DFT results

According to RPBE + Boltzmann transport with electron-phonon scattering, K (Fm3̄m, No. 225) has a phonon-limited resistivity at 295 K of 6.70 μΩ cm and an electron mean free path at 295 K, as ρλ over the phonon-limited resistivity of 35.4 nm.